amorphous HfO2 with 6.7 OH per nm², reaction O-[C3H9Si]* + HfCpCl3 → O-Hf(C5H5)Cl2* + [C3H9Si]Cl (HfCpCl3 = trichloro(cyclopentadienyl)hafnium) at a full inhibitor layer of (dimethylamino)trimethylsilane (bound by SiMe3(NMe2) + H* → SiC3H9* + C2H7N; 2.5 per nm²), 1.19 nm² cell, gas at 10 Pa by transition-state theory on r²SCAN+rVV10 (remark: not checked against measurements; one patch of a glass that a learned potential made; with estimated vibrations) -> log10 of the net rate per site in s⁻¹ at 150 °C, ignoring competing reactions -22.5, log10 of the net rate per site in s⁻¹ at 250 °C, ignoring competing reactions -18.9, log10 of the net rate per site in s⁻¹ at 350 °C, ignoring competing reactions -16.3